First-principles data

[DFT-PBEsol] cubic AlZr3 (Pm-3m, #221), zirconium atoms randomly occupying aluminum lattice sites, 23% of Al sites, equivalent to 5.8 per 100 total lattice sites: typical distance from Al to the nearest Al = 4.34 Å, typical distance from Al to the nearest Zr = 3.03 Å, typical distance from Zr to the nearest Zr = 3.05 Å
[DFT-PBEsol] cubic AlNb3 (Pm-3n, #223), aluminum atoms randomly occupying niobium lattice sites, 8% of Nb sites, equivalent to 6.2 per 100 total lattice sites: typical distance from Al to the nearest Al = 2.91 Å, typical distance from Al to the nearest Nb = 2.84 Å, typical distance from Nb to the nearest Nb = 2.55 Å